Computed values

compound & symmetry & system & theory & result \\
\hline
LiBaBi & P-62m, #189 & ε_[0001] = -1%, uniaxial & HSE06@PBE & calculated minimum vertical band gap 0.984 eV \\
TaSb$_{2}$VO$_{10}$ & Amm2, #38 & - & CHGNet 0.3.0 (machine-learned potential) & min. optical phonon freq. at Γ (imag. as negative) -52.96 cm-1 \\
BiSc2AlO6 & R3 & on the lattice of BiFe2AlO6 & DFT (LDA) & directionally averaged hole effective mass (harmonic mean) 3.579 mₑ \\
MgEu & Pm-3m & -3% uniaxial strain along [001] & DFT-PBE & mean Fermi velocity ⟨v$_{F}$⟩ 2.245 10⁵ m/s; largest local spin magnetic moment μ$_{spin}$ 6.608 μ_B; E$_{strain}$ 2.285 meV atom⁻¹; uniaxial stress (+ tensile, − compressive) -0.607 GPa \\